Computed values

Formula & Space group & Case & Functional & Density of states N(E) averaged over approximately E$_F$ ± 0.2 eV [states/eV per atom] \\
\hline
RhCu$_2$Al$_4$ & Cmmm, no. 65 & (001) biaxial strain, ε = -1% & MS-PBEl & 0.242 \\